Cu$_3$AlS$_4$ (I-42m, #121), neutral Al on the Cu site (site 1 of 2), 40-atom cell by DFT-r2SCAN → mean radial shift ⟨Δr⟩ of the defect's first neighbours (negative if inward) 0.003 Å, maximum host-atom displacement Δr$_{max}$ 0.062 Å
In6Ga2As7Sb (Cm), neutral As vacancy (site 5 of 7), 48-atom cell by DFT-r2SCAN → mean radial shift ⟨Δr⟩ of the defect's first neighbours (negative if inward) -0.384 Å, maximum host-atom displacement Δr$_{max}$ 0.444 Å
LaPtCu$_4$ (F-43m, #216), neutral Pt vacancy, 24-atom cell by DFT-r2SCAN → mean radial shift ⟨Δr⟩ of the defect's first neighbours (negative if inward) 0.029 Å, maximum host-atom displacement Δr$_{max}$ 0.057 Å
CsCdCl$_2$Br (P4/mmm, #123), neutral Br vacancy, 40-atom cell by DFT-r2SCAN → mean radial shift ⟨Δr⟩ of the defect's first neighbours (negative if inward) 0.062 Å, maximum host-atom displacement Δr$_{max}$ 0.306 Å
MgCd$_2$S$_2$Se (Cm, #8), neutral S vacancy (site 4 of 4), 36-atom cell by DFT-HSE06 → mean radial shift ⟨Δr⟩ of the defect's first neighbours (negative if inward) -0.153 Å, maximum host-atom displacement Δr$_{max}$ 0.649 Å
Pd6Ag5Sn (P2/m), neutral Sn-on-Ag antisite (next to 2 Ag, 8 Pd and 2 Sn), 24-atom cell by DFT-r2SCAN → mean radial shift ⟨Δr⟩ of the defect's first neighbours (negative if inward) -0.014 Å, maximum host-atom displacement Δr$_{max}$ 0.138 Å
Be$_2$HgZnS$_4$ (Cm, #8), neutral Be on the Zn site, 32-atom cell by DFT-HSE06 → mean radial shift ⟨Δr⟩ of the defect's first neighbours (negative if inward) -0.172 Å, maximum host-atom displacement Δr$_{max}$ 0.184 Å
Mg3AgIn (Pm-3m), neutral Ag-on-In antisite, 30-atom cell by DFT-r2SCAN → mean radial shift ⟨Δr⟩ of the defect's first neighbours (negative if inward) -0.060 Å, maximum host-atom displacement Δr$_{max}$ 0.139 Å
ordered Mg$_{0.625}$Zn$_{0.375}$O (Pm, #6), neutral O vacancy (site 5 of 8), 32-atom cell by DFT-r2SCAN → mean radial shift ⟨Δr⟩ of the defect's first neighbours (negative if inward) 0.015 Å, maximum host-atom displacement Δr$_{max}$ 0.019 Å
HfNb2TiO8 (Pm), neutral Nb vacancy (site 1 of 2), 24-atom cell by DFT-r2SCAN → mean radial shift ⟨Δr⟩ of the defect's first neighbours (negative if inward) 0.172 Å, maximum host-atom displacement Δr$_{max}$ 1.023 Å
Ba$_2$Ag$_2$Se$_3$ (P-1, #2), neutral Ag on the Se site (4-fold site), 28-atom cell by DFT-r2SCAN → mean radial shift ⟨Δr⟩ of the defect's first neighbours (negative if inward) 0.059 Å, maximum host-atom displacement Δr$_{max}$ 0.242 Å
ZrTiTe4 (P2/m), neutral Te-on-Ti antisite, 24-atom cell by r2SCAN+D3(BJ) → mean radial shift ⟨Δr⟩ of the defect's first neighbours (negative if inward) 0.169 Å, maximum host-atom displacement Δr$_{max}$ 0.183 Å